Computed values

compound  symmetry  case  method  result  expt.
LaFeCN  P4/nmm  (100) surface, 5.4 Å film  GGA-PBEsol  density of states N(E) averaged over approximately E_F ± 0.2 eV 0.749 states/eV per atom; spin polarization near E_F -19.48 %; largest local magnetic moment (spin contribution) 1.420 μ_B  -
MoSi₂  -  (101)-oriented film, approximately 12 Å thick  TM  density of states N(E) averaged over approximately E_F ± 0.2 eV 0.437 states/eV per atom  -
Fe₇Ni₂  -  (0001)-oriented film, around 7 Å thick, {111} surface in the parent cubic setting  HSE  density of states N(E) averaged over approximately E_F ± 0.2 eV 0.223 states/eV per atom; spin polarization near E_F 16.54 %; largest local magnetic moment (spin contribution) 3.212 μ_B  -
Zr2TiAl3  P63/mmc  (10-10) surface, 4.7 Å film  r2SCAN+SOC  density of states N(E) averaged over approximately E_F ± 0.2 eV 1.208 states/eV per atom  -
CePd₂Si₂  I4/mmm, no. 139  -  PBEsol+SOC  density of states N(E) averaged over approximately E_F ± 0.2 eV 1.329 states/eV per atom; largest local magnetic moment (spin contribution) 0.182 μ_B; maximum magnitude of the site-projected orbital moment 0.150 μ_B  ordered moment = 0.7 μB (for Ce)
HfTiMoPd  P4mm  -  GGA-PBEsol  density of states N(E) averaged over approximately E_F ± 0.2 eV 0.667 states/eV per atom; ⟨v_F⟩ 3.628 10⁵ m/s; G_H 60.16 GPa; polycrystalline Young's modulus (Hill) 161.9 GPa; c11 269.4 GPa; c12 139.7 GPa  -
TiIrAl₂  I4̄m2, no. 119  (100) surface, 11.7 Å thick layer  HSE  density of states N(E) averaged over approximately E_F ± 0.2 eV 0.347 states/eV per atom  -
YMnPdSi2  -  (100) film, about 8 Å thick, with Cu for the outermost Mn  GGA-PBEsol  density of states N(E) averaged over approximately E_F ± 0.2 eV 0.634 states/eV per atom; spin polarization near E_F 1.14 %; largest local magnetic moment (spin contribution) 2.665 μ_B  -
SrMgAg₅  -  (100)-oriented film, ~7 Å thick, outermost Ag replaced by Li  GGA-PBEsol  density of states N(E) averaged over approximately E_F ± 0.2 eV 0.535 states/eV per atom  -
La₂RhAl₄Ge₂  I4/mmm, no. 139  (100) surface, 4.3 Å thick layer  HSE  density of states N(E) averaged over approximately E_F ± 0.2 eV 0.306 states/eV per atom  -
Mg₂CuNiGe₂  -  (010)-oriented film, t_film ≈ 12 Å, surface ∥ parent {001}_tet, Zn replacing the outermost Mg  DFT-LDA  density of states N(E) averaged over approximately E_F ± 0.2 eV 0.449 states/eV per atom  -
MgHfAs₂  -  (112̄0)-oriented film, thickness: approx. 8 Å, indexing: ordered cell, substitution: Bi for outermost As  GGA-PBEsol  density of states N(E) averaged over approximately E_F ± 0.2 eV 0.398 states/eV per atom  -
CaPd2GaGe  P4/nmm  (100) surface, 8.3 Å film  r²SCAN  density of states N(E) averaged over approximately E_F ± 0.2 eV 0.521 states/eV per atom  -
Sr2Ga2Ge  C2/m  (001) surface, 10.5 Å film  vdW-DF-cx  density of states N(E) averaged over approximately E_F ± 0.2 eV 0.441 states/eV per atom  -
Se  -  (001)-oriented film, ~11 Å thick, outermost Se replaced by S  r2SCAN+D3(BJ)  density of states N(E) averaged over approximately E_F ± 0.2 eV 0.270 states/eV per atom  -
SrPdAuSn₂  P4/nmm, no. 129  -  HSEsol  density of states N(E) averaged over approximately E_F ± 0.2 eV 0.345 states/eV per atom  -